- beta-ZrF<sub>4</sub> (-111), ligand transfer F* + SiBr4 → Br* + SiFBr3, which hands Br to a top Zr atom (originally bonded to 6 F), 1.80 nm² cell: r2SCAN+rVV10 Bader charge of the reacting Zr atom at the transition state 2.83 e, Bader charge of the reacting F atom at the transition state -0.86 e, Bader charge of the reacting Si atom at the transition state 2.74 e, Bader charge of the reacting Br atom at the transition state -0.54 e
- clean monoclinic ZrO<sub>2</sub>(-111) surface, ligand transfer O* + COCl2 → O-COCl* + Cl*, which hands Cl to a top Zr atom (originally bonded to 6 O), 1.33 nm² cell: r2SCAN+rVV10 Bader charge of the reacting Zr atom at the transition state 2.66 e, Bader charge of the reacting O atom at the transition state -1.21 e, Bader charge of the reacting C atom at the transition state 1.41 e, Bader charge of the reacting Cl atom at the transition state -0.17 e